Simulation summary

When the (11-20) surface of MnFeTe2 [P-3m1] (4.1 Å film) is calculated with PBE, the mean distance to the nearest neighbour is 2.672 Å, the distance between the film's outermost nuclei is 3.154 Å and the shortest distance between two atoms is 2.671 Å.
We ran LDA on the (010) InGa2Al2As5 surface [Imm2] (slab thickness = 6.1 Å) and found that its ionization potential is 5.2 eV.
We ran PBEsol on the (100) IrCu2Al3 surface [Cmmm] (slab thickness = 6.3 Å) and found that its work function is 4.7 eV.
When Fe substituting for Mo (site 2 of 3) in ZrMo3Te8 [Pm] (1 in 6) is calculated with LDA (remark: doubtful: it includes the strain energy of another functional's geometry), the substitution energy is 1.2 eV.
When the (001) CoRu surface [Cmcm] (slab thickness = 11.7 Å) is calculated with r2SCAN+rVV10 (remark: doubtful), the work function is 5.1 eV.
When S substituting for Cl (next to 1 Li) in Cs2LiInCl4 [P4mm] (1 in 16) is calculated with PBEsol, the theoretical widest gap near the Fermi level is 2.646 eV and the theoretical gap between filled and empty levels is 0.000 eV.
When a neutral W_Zr center in ZrW2 [Fd-3m] (24-atom supercell, W-rich conditions) is calculated with revPBE (remark: doubtful: it includes the strain energy of another functional's geometry), the defect formation energy is 1.1 eV.
When a neutral V_Lu center in LuRu2Si2 [I4/mmm] (25-atom simulation cell) is calculated with PBE, the density of states within about 0.4 eV of the Fermi level is 0.503 states/eV per atom.
When HfTi4N5 [Immm] is calculated with RPBE, the energy of formation is -1.7 eV per atom.
When the (001) surface of B20 NiSi [P213] (11.3 Å film) is calculated with PBE, the density of states within about 0.2 eV of the Fermi level is 0.367 states/eV per atom.
When InGaSe2 [R3m] is calculated with LDA (remark: doubtful: the gap is so narrow that the bands may be crossed or inverted), the theoretical band gap is 0.1 eV.
When a neutral V_Si center (site 6 of 8) in Hf3ZrTi4Si8 [Pm] (32-atom simulation cell) is calculated with r2SCAN, the density of states within about 0.4 eV of the Fermi level is 0.436 states/eV per atom.